{"formula": "Ta2WNi", "sg": "P4/mmm, #123", "xc": "PBEsol+DMFT", "maximum PM-phase persistent d-shell moment [μ_B]": 0.121, "maximum equal-time d-shell moment [μ_B]": 1.064, "quasiparticle mass enhancement 1/Z": 1.119}